Computed values

w-boron nitride by MACE-MPA-0 (machine-learned potential) → formation energy from the elements -1.2 eV/atom [expt.: formation enthalpy -262 kJ/mol (w-BN (wurtzitic), 298 K, derived from measured w-BN to h-BN transformation enthalpy, differential scanning calorimetry)]
YScInN3 (P3m1) by LDA → formation energy from the elements -1.7 eV/atom
Ca4VCr2O10 (Cm) by PBE+U → formation energy from the elements -2.8 eV/atom
ordered SrZr0.5Ti0.5O3 (P4/mmm) by r2SCAN (remark: doubtful: it includes the strain energy of another functional's geometry) → formation energy from the elements -3.5 eV/atom
ErSmFe17C2 (Cm) by PBE → formation energy from the elements -0.1 eV/atom
YFeGeO5 (P1) by PBE+U → formation energy from the elements -2.5 eV/atom
HgNiP2O7 (C2/c) by PBE+U → formation energy from the elements -2.1 eV/atom
In4GaAlP6 (Cm) by PBEsol → formation energy from the elements -0.3 eV/atom
ordered Mg0.5Zn0.5GeO3 (Pmc21) by revPBE (remark: doubtful: it includes the strain energy of another functional's geometry) → formation energy from the elements -1.6 eV/atom
ordered ZnIn0.5Al1.5O4 (Cm) by revPBE (remark: doubtful: it includes the strain energy of another functional's geometry) → formation energy from the elements -2.1 eV/atom
rhombohedral perovskite lanthanum aluminate by r2SCAN (remark: doubtful: it includes the strain energy of another functional's geometry) → formation energy from the elements -3.7 eV/atom [expt.: formation enthalpy -3588 kJ/mol for La2Al2O6 (298 K)]
SnZnSe2 (R-3m) by r2SCAN → formation energy from the elements -0.4 eV/atom